Calculated properties

Task: estimate the r²SCAN result for rhombohedral AsCa2CuGe2 in No. 160.
Answer: density 4.62 g/cm^3, energy relative to competing phases 13 meV/atom, E_coh per atom 3.85 eV per atom and DOS at E_F 0.03 per eV per atom

Task: estimate the r2SCAN+rVV10 result for hexagonal BrFGd in No. 186.
Answer: density 6.54 g/cm^3, energy relative to competing phases 212 meV/atom and E_coh per atom 4.98 eV per atom

Q: What does r²SCAN give for triclinic Cs14O16P4Te3 in No. 1?
A: The density is 4.58 g/cm^3 and the E_coh per atom is 4.15 eV per atom.

Q: What does r²SCAN give for tetragonal Na2O3Zn2 in No. 92?
A: The density is 4.14 g/cm^3, the energy relative to competing phases is 53 meV/atom and the E_coh per atom is 3.48 eV per atom.

Q: What does r²SCAN give for CaGa5Si3 in Cmcm?
A: The density is 4.48 g/cm^3, the energy relative to competing phases is 139 meV/atom, the E_coh per atom is 3.46 eV per atom and the DOS at E_F is 0.20 per eV per atom.

Task: estimate the r²SCAN result for trigonal AlHf2Mn6NiSc2 in No. 164.
Answer: density 7.46 g/cm^3, energy relative to competing phases 48 meV/atom, E_coh per atom 4.28 eV per atom and DOS at E_F 0.72 per eV per atom

Task: estimate the r2SCAN+U result for Mg3Mn2O5 in I4/mmm.
Answer: density 4.35 g/cm^3 and energy relative to competing phases 23 meV/atom

Task: estimate the r²SCAN result for trigonal Mo3N4 in No. 164.
Answer: density 7.67 g/cm^3, E_coh per atom 5.40 eV per atom and DOS at E_F 0.43 per eV per atom